Simulation summary

1. the reaction Rh(CH2CHCHCH2)(Cp)* → Rh(Cp)* + CH2CHCHCH2* on Rh(111) precovered with 10.2 O per nm², 1.57 nm² cell: harmonic transition-state theory on optB88-vdW//rev-vdW-DF2 (remark: the same calculation in rev-vdW-DF2 missed its lab check on clean surfaces' barriers; an adsorbate's ring lies on the surface, and has nearly left its metal; DFT didn't follow the whole path; may be too fast, as any rise to the separated fragments isn't counted) log10 of the forward rate constant in s⁻¹ (200 °C) 7.0, log10 of the forward rate constant in s⁻¹ (300 °C) 8.6, log10 of the forward rate constant in s⁻¹ (400 °C) 9.6
2. H/Si(001)-(2×1), H-covered everywhere but the reaction site, reaction Si4H10(g) → Si2H5* + Si2H5* (dissociative adsorption) at the two atoms of one dimer (bare Si and bare Si), 2.36 nm² slab cell: transition-state theory on HSE06-D3(BJ)//r²SCAN+rVV10 (remark: r2SCAN+rVV10 missed its lab check on barriers; a lower path may exist) log10 of the rate of crossing the barrier in s⁻¹ (from the gas at 1 Torr, per free site, 400 °C) 3.1, log10 of the rate of crossing the barrier in s⁻¹ (from the gas at 1 Torr, per free site, 600 °C) 2.5, log10 of the rate of crossing the barrier in s⁻¹ (from the gas at 1 Torr, per free site, 800 °C) 2.1, log10 of the rate of crossing the barrier in s⁻¹ (from the gas at 1 Torr, per free site, 1000 °C) 1.9, log10 of the rate constant of crossing the barrier in s⁻¹ (from the adsorbed state, 400 °C) 8.6, log10 of the rate constant of crossing the barrier in s⁻¹ (from the adsorbed state, 600 °C) 9.7
3. amorphous In-Ga oxide (In:Ga = 2:1), O atom (bonded to 3 In; 3.92 Å from the defect) at interstitial H (charge -1; as H on metal; nearest metals Ga at 1.7 Å, In at 1.9 Å, Ga at 3.0 Å, In at 3.2 Å and In at 3.4 Å): r2SCAN (remark: not checked against measurements; a learned potential made the glass; the structure isn't a minimum in HSE06; usually not the lowest form at this charge; without the cell's charged background, about 0.2 eV higher per unit of positive charge; with the core hole its sign may differ) initial-state O 1s binding-energy shift (relative to its element's mean in the defect-free film) -0.32 eV, initial-state O 1s binding-energy shift (relative to the same atom without the defect) -0.04 eV
4. an O vacancy with added 2 H near the interface of Hf0.5Zr0.5O2/SiO2 on Si(001), 0.1 Å into the amorphous SiO2 from interface 2, the first interface of SiO2 with Hf0.5Zr0.5O2: HISS (remark: one site in one model; shallow levels aren't counted) stable charge with the Fermi level at the VBM of Si 2 e, stable charge with the Fermi level at the CBM of Si 0.00 e
5. the reaction AlI3* → AlI2* + I* on Al-terminated θ-CuAl2(001) precovered with 2.2 Me-amd per nm², 1.83 nm² cell, Me-amd: N,N'-dimethylacetamidinate: harmonic transition-state theory on optB88-vdW//rev-vdW-DF2 (remark: the same calculation in rev-vdW-DF2 missed its lab check on clean surfaces' barriers; the layer rearranges into a higher form than its reference, and a lower one may exist; the layer has a lower arrangement that the search missed; may be too fast, as any rise to the separated fragments isn't counted) log10 of the forward rate constant in s⁻¹ (200 °C) 7.8, log10 of the forward rate constant in s⁻¹ (300 °C) 8.7, log10 of the forward rate constant in s⁻¹ (400 °C) 9.3
6. HZO (HfZrO<sub>4</sub>) in #7, Al<sub>Zr</sub>-W<sub>Hf</sub> associate, polar orthorhombic phase, Hf and Zr in alternate (001) planes, charge 0, spin 1/2, about C1 symmetry, nucleus: O with 1 W at 1.97 Å, 1 Hf at 2.19 Å and 1 Zr at 2.26 Å, 1.97 Å from the atom with the most spin: r²SCAN on HSE06 geometries (remark: in a test radical the isotropic part was over 25% off the all-electron value) isotropic ¹⁷O hyperfine coupling a -2.52 MHz, axial ¹⁷O hyperfine coupling b (A∥ = a + 2b) -5.26 MHz
7. monoclinic HfO2 in P21/c, Nb on Hf's site next to a vacancy of O, charge -3, spin 1, on the O site with 3 Hf at a mean 2.08 Å, about C1 symmetry, nucleus: O with 3 Hf at 2.07 to 2.15 Å, 2.83 Å from the atom with the most spin: HSE06 (remark: the ground state is unsure) net p spin on the atom (in its PAW sphere) 0.009 electrons
8. amorphous Ga-Zn oxide (Ga:Zn = 1:2), nearest metal to an H on metal at an O vacancy holding one H (charge -1; with two electrons trapped on metals): r2SCAN (remark: such values missed their lab check; a learned potential made the glass; some sites may ionize in a larger cell; some sites include a lasting rearrangement of the glass; most sites are probably less stable than at charge +1) size of the quadrupole coupling C_Q of ⁶⁷Zn (mean over 13 sites where that is Zn) 25.3 MHz, size of the quadrupole coupling C_Q of ⁶⁷Zn (lowest of 13 sites where that is Zn) 7.1 MHz, size of the quadrupole coupling C_Q of ⁶⁷Zn (highest of 13 sites where that is Zn) 56.0 MHz, scatter (1σ) of the size of the quadrupole coupling C_Q of ⁶⁷Zn (over 13 sites where that is Zn) 13.1 MHz, size of the quadrupole coupling C_Q of ⁷¹Ga (mean over 10 sites where that is Ga) 21.8 MHz, size of the quadrupole coupling C_Q of ⁷¹Ga (lowest of 10 sites where that is Ga) 11.6 MHz
9. Nd/Al co-doped BaTiO<sub>3</sub> perovskite (2 Nd replacing Ba and 2 Al replacing Ti per 8 f.u.), single SQS, zero stress, space group Cm, pseudocubic a ≤ b ≤ c: PBEsol on r²SCAN+rVV10 geometries (remark: not checked against measurements) mean Born effective charge of O along a -3.04 e, mean Born effective charge of O along b -2.96 e, mean Born effective charge of O along c -2.96 e
10. MgZnO<sub>2</sub> (Pmc21) with 12.5% of the Mg sites occupied by Al (2.6×10²¹ cm⁻³), ordered alloy, neutral dopants in a periodic supercell, undoped r2SCAN lattice parameters, without SOC: r2SCAN (remark: not checked against measurements) shift of the valence band edge on doping (aligned at the host's cores) -0.113 eV, spectral weight kept by the valence band edge 93 %, share of the valence band edge on Al 0.2 %, shift of the conduction band edge on doping (aligned at the host's cores) -0.191 eV, spectral weight kept by the conduction band edge 98 %, share of the conduction band edge on Al 2.3 %
11. a rearranged form of fluorinated wurtzite ZnO(10-10), with F, after replacing 2.2 O per nm² by 2 F each, 1.34 nm² cell: RPBE//r²SCAN+rVV10 (remark: a rebuilt layer, which a real surface needn't reach) shift of the vacuum level from the unmodified surface (against the potential deep in the slab) 0.05 eV
12. Ga(C<sub>2</sub>H<sub>5</sub>)I<sub>2</sub> + HI → GaI<sub>3</sub> + C<sub>2</sub>H<sub>6</sub> (gas-phase protonolysis): ωB97X-D3(BJ) activation entropy at 298 K and 1 bar (from separated reactants, singlet path) -154.0 J/(mol K), zero-point contribution to the activation enthalpy (from separated reactants, singlet path) -0.2 kJ/mol
13. shorted metal-ferroelectric-metal structure of Pca2_1 Hf<sub>0.5</sub>Zr<sub>0.5</sub>O<sub>2</sub>(001) with Ti-terminated TiB<sub>2</sub>(0001) as top and bottom electrodes, 8 cation planes thick, ordered alloy, AlB2-type TiB2 strained to fit the film, abrupt single-domain model, polarization counted from cubic fluorite, polarized from bottom to top, with one O moved from the film's outermost layer into the electrode at the bottom interface, one per 79 Å², neutral cell, planes counted from the interface that the polarization points away from: r²SCAN+rVV10 (remark: not checked against measurements) density of states at the Fermi level in cation plane 7 0.21 per eV per cation, density of states at the Fermi level in cation plane 8 0.46 per eV per cation
14. dissociation of adsorbed SiHI into SiH* and I* on Si-terminated Mo<sub>5</sub>Si<sub>3</sub>(110): harmonic transition-state theory on r²SCAN+rVV10//rev-vdW-DF2 (remark: the same calculation in rev-vdW-DF2 missed its lab check on barriers) log10 of the forward rate constant in s⁻¹ (200 °C) 9.3, log10 of the forward rate constant in s⁻¹ (300 °C) 9.8, log10 of the forward rate constant in s⁻¹ (400 °C) 10.2, log10 of the backward rate constant in s⁻¹ (300 °C, per site at unit coverages) 3.7
15. reaction AlH(Me-amd)* → Al(Me-amd)* + H* on Ni(111), Me-amd: N,N'-dimethylacetamidinate: optB88-vdW//rev-vdW-DF2 (remark: this method puts whole depositions too far uphill) reaction energy (each species adsorbed separately) -0.65 eV
16. In-Ga-Zn oxide (amorphous, 2:3:1 metal atomic ratio), O atom (bonded to 1 In and 2 Ga; 3.31 Å from the defect) at an O vacancy (charge +2; the missing O was bonded to 2 In and 2 Ga; nearest metals Ga at 2.2 Å, In at 2.4 Å, In at 2.5 Å, Ga at 3.0 Å and Ga at 3.3 Å): r2SCAN (remark: such values missed their lab check; a learned potential made the glass) quadrupole coupling C_Q of ¹⁷O 5.71 MHz, field-gradient asymmetry η 0.39
17. wurtzite GaN in P63mc, In on Ga's site next to Mg on Ga's site, charge 0, spin 1/2, about C1 symmetry: r²SCAN on HSE06 geometries (remark: may not be the lowest state of this charge; the cell is far too small for this state; sensitive to the k-mesh) net spin on all the Ga atoms -0.04 electrons, net spin on all the In atoms 0.00 electrons, net spin on all the Mg atoms 0.00 electrons, net spin on all the N atoms 1.04 electrons
18. thermal ALD of Mo on Mo(111) from Mo(CO)6, then NH3, doses: 10 Pa for 2 s then 100 Pa for 10 s, with 5 s purges: a mean-field microkinetic model on rev-vdW-DF2 (worse than guessing on published processes) (remark: this model missed its lab check; the model has no sink for the precursor's carbon, so any that stays limits growth; saturation is unsure, as dense layers rebuild the surface; unlimited, CVD-like growth from an endless supply of gas, with solid C favoured; the precursor alone deposits more if its residues can form a compound) net Mo growth per cycle (300 °C) 2800 atoms/nm², net Mo growth per cycle (400 °C) 7000 atoms/nm²
19. 1T-HfS2 in P-3m1, Na on Hf's site, with the pure elements as reservoirs: rev-vdW-DF2 with HSE06 band edges (remark: not checked against measurements) formation energy with Fermi level in mid gap 4.56 eV, most stable charge with Fermi level in mid gap -3 e
20. α-cristobalite SiO<sub>2</sub>(101) with 4.9 Q³ silanols/nm², C atom (in C4H10AlO3; bonded to 2 H, O and C) of the adsorbed product of the step O-AlEt2* + O3 → O-AlEt(CH2CH2-OOOH)* (earlier: AlEt3 monomer binds at O-H and loses Et as C2H6), adsorbed at an areal density of 0.61/nm²: r²SCAN ΔSCF on r²SCAN+rVV10 geometries (remark: not checked against measurements; the product may have lower forms) core-level C 1s binding-energy shift (relative to C bonded to 3 H and C in gaseous AlEt3) 1.23 eV, initial-state part of the C 1s shift (relative to C bonded to 3 H and C in gaseous AlEt3) 2.09 eV, final-state (screening) part of the C 1s shift (relative to C bonded to 3 H and C in gaseous AlEt3) -0.86 eV
21. trimolybdenum silicide (Mo<sub>3</sub>Si) in #223, S bound to the Si vacancy, S in 12-fold Mo coordination: r2SCAN (remark: not checked against measurements) binding energy of interstitial S to the vacancy (positive if they attract, without zero-point energy) 6.86 eV, binding energy of interstitial S to the vacancy (positive if they attract, with zero-point energy) 6.90 eV
22. the reaction SiH3N(CH3)2* → N(CH3)2* + SiH3* on Si-terminated MnP-type RhSi(011) (axes b < a < c) precovered with 3.8 N(CH3)2 per nm², 1.58 nm² cell: harmonic transition-state theory on r²SCAN+rVV10//rev-vdW-DF2 (remark: the same calculation in rev-vdW-DF2 missed its lab check on clean surfaces' barriers; the layer rearranges into a higher form than its reference, and a lower one may exist; any barrier to entering the layer is left out; only an estimate, as no saddle converged; may be too fast, as any rise to the separated fragments isn't counted) log10 of the reaction probability per collision from the gas (300 °C, if the layer doesn't block it) -3.5
23. O vacancy with added 2 H near the interface of SiO2 on the polar faces of 4H-SiC, depth 5.0 Å in a-SiO<sub>2</sub> from interface 1, on Si-face 4H-SiC (0001): r2SCAN (remark: one site in one model; this method missed its lab check) Si-H bond length (charge state 0) 1.461 Å, harmonic Si-H stretch wavenumber (charge state 0) 2339 cm-1, anharmonic Si-H stretch wavenumber (charge state 0) 2278 cm-1, harmonic Si-D stretch wavenumber (charge state 0) 1683 cm-1, anharmonic Si-D stretch wavenumber (charge state 0) 1651 cm-1
24. (OH + H)/AlN(10-10) (1 OH per top Al site, 1 H per top N site), etch step *Al + *OH + HF(g) + HF(g) → *Al-F + HF(g) + H2O(g) (HF turning OH into H2O, with a second HF as the proton's relay), periodic slab with a lateral area of 0.93 nm²: r²SCAN+rVV10 (remark: not checked against measurements; the surface is metastable, as it has a lower form) activation barrier (from the adsorbed state) 0.40 eV, transition-state energy (relative to the separated reactants) -1.22 eV, reverse barrier (from the adsorbed products) 0.27 eV, overall barrier (largest rise from any state to a later one, desorption included) 1.19 eV
25. gaseous MoOCp(CO)(NO): ωB97M-V//ωB97X-D3(BJ) ground-state spin multiplicity 1
26. interstitial O at the interfaces of SiO<sub>2</sub> on both polar surfaces of Al<sub>0.25</sub>Ga<sub>0.75</sub>N, 2.4 Å into the Al0.25Ga0.75N from interface 2, the N face, (000-1), of Al0.25Ga0.75N against SiO2, bonded to 2 Al + 2 Ga at charge +2, bonded to 2 Al + 1 Ga at charge -2, Fermi level at the VBM of Al0.25Ga0.75N, against O2 molecules: HISS (remark: one site in one model; includes a wider rearrangement of the stack; the defect moves or rebonds away from this site; its depth differs with its charge; not checked against measurements) formation energy (charge +1) -1.47 eV
27. C at the coincidence interface of Ir(111) with β-Si3N4(0001), one solute atom per 1.60 nm², matched at 25:3 surface cells, rotated by 30°, Si3N4 strained by 3.2% and 3.2%: PBEsol (remark: the same calculation in r2SCAN missed its lab check; an idealized interface, with no sites tried inside the Si3N4; may include a gain of the host's own; the fracture surfaces are metastable) Rice-Wang change in the work of separation per solute atom (negative if embrittling) (solute on the Ir fracture surface) 0.79 eV
28. sapphire (alumina), La<sub>Al</sub>-V<sub>O</sub> associate, spin-polarized, total moment 1 μB at charge state -1 and 0 μB at charge state -2: HISS (remark: the spin is unsure; this method missed its lab check) transition level above valence band (-1/-2) 8.72 eV, transition level below conduction band (-1/-2) 0.73 eV
29. slab of Ge(100)-(2×1) with one OH and one H bonded to every dimer, OH lining one side of the row and H the other, etch step (*Ge)2(*GeH)Ge(OH) + HCl(g) → (*Ge)(*GeH)GeCl(OH) + *GeH (HCl breaking the Ge-Ge back bond), at the Ge initially bonded to O at 1.80 Å and to Ge at 2.44, 2.45 and 2.52 Å, breaking its 2.45 Å bond, 1.28 nm² cell: rev-vdW-DF2//r²SCAN+rVV10 (remark: not checked against measurements; a proton is already shared or passed in the adsorbed state) adsorption energy before reaction (negative if bound) -0.79 eV
30. ferroelectric orthorhombic (Pca2_1) Hf<sub>0.5</sub>Zr<sub>0.5</sub>O<sub>2</sub>(111) sandwiched between short-circuited Pt(111) electrodes, 6 cation planes thick, ordered alloy, fcc Pt strained to fit the film, abrupt single-domain model, polarization counted from cubic fluorite, polarized from bottom to top, with one O vacancy just under cation plane 3 from the bottom (by its place in the cubic fluorite), on a site that is threefold in the bulk, one per 45 Å², neutral cell: r²SCAN+rVV10 (remark: not checked against measurements; an electrode reconstructed; the defect may be spread over several sites) distance from the emptied site to the nearest Zr (after relaxation) 2.48 Å, distance from the emptied site to the nearest O (after relaxation) 1.87 Å, distance from the emptied site to the nearest Hf (after relaxation) 2.07 Å
31. GaAlAs<sub>2</sub> (space group P-4m2) with 12.5% of the Ga atoms replaced by Zn (1.4×10²¹ cm⁻³), ordered alloy, neutral dopants in a periodic supercell, undoped r2SCAN lattice parameters, without SOC: LAK on r²SCAN geometries (remark: not checked against measurements) number of free holes per dopant 1
32. MgZnO<sub>2</sub> (Pmc21) with 6.25% of the Mg sites occupied by W (1.3×10²¹ cm⁻³), ordered alloy, periodic array of neutral dopants, at the undoped r2SCAN lattice, second-lowest competing form, site symmetry m: r2SCAN (remark: not checked against measurements) energy relative to the preferred form with site symmetry m 0.12 eV, mean nearest-neighbor distance of W 2.036 Å, shortest nearest-neighbor distance of W 1.854 Å, longest nearest-neighbor distance of W 2.105 Å, displacement of W from the lattice site 0.52 Å, magnetic moment per dopant 2.01 μB